Calculated properties

beta-silicon nitride, germanium incorporated on the silicon sublattice neighboring antisite silicon on the nitrogen sublattice, charge +2, spin 1/2, on the N site with 3 Si at a mean 1.74 Å, about Cs symmetry, nucleus: N with 3 Si at 1.72 to 1.79 Å, 2.5 Å from the atom with the most spin, mean of 2 alike
functional: r2SCAN on HSE06 geometries
e²Qq/h (¹⁴N): -1.24 MHz
N↑ − N↓ in the atom's Voronoi cell: 0.040 electrons